Al4AsS3 (I4/mmm) was studied in r2SCAN+rVV10, where its atomic volume equals 17 Å^3/atom.
Within r²SCAN, HfSnS4 (I-4) is found to have a harmonic average of the effective mass of holes over crystal directions of 1.238 m_0.
WMo2C3 (Amm2) was studied in PBEsol, where its enthalpy of formation equals -0.2 eV per atom.
InCu₂Zr (Pmmm, No. 47) was studied in HISS, where its computed bandgap energy equals 0.0 eV.
PbAg₂STe₂ (Cmc2₁, No. 36) (same cell size and shape as Ag₂GeSTe₂) was studied in SCAN+rVV10, where its computed bandgap energy equals 0.0 eV.
Within r²SCAN, RbK3N4F2 (Cm) is found to have a lowest zone-center optical phonon frequency (negative if imaginary) of 75.28 cm-1.
Hg4ZnS5 (I-4m2) (+0.5% uniaxial strain along [100]) was studied in HSE06, where its atomic volume equals 25 Å^3/atom.
MnSeF (P3m1, No. 156) ([11-20], [1-100] shear strain component = +2.25%) was studied in MS-PBEl, where its computed bandgap energy equals 0.0 eV.